Simulation summary

Within DFT (r2SCAN), N diffusion along the Σ9 (221)[1-10] symmetric tilt grain boundary in bcc Mo (remark: this method missed its lab check) is found to have an energy of the segregated solute minus that at its most stable site in bulk Mo of -2.38 eV.